Simulation summary

Formula & Space group & Theory & Remark & E$_{mix}$ (ref. Ba$_3$TiSn$_2$O$_9$ and Sr$_3$TiSn$_2$O$_9$, both P$\bar{3}$m1) [meV/atom] \\
\hline
Ba2SrTiSn2O9 & P-3m1 & AM05 & doubtful: the cell and its end members may not have kept one structure & 2.180 \\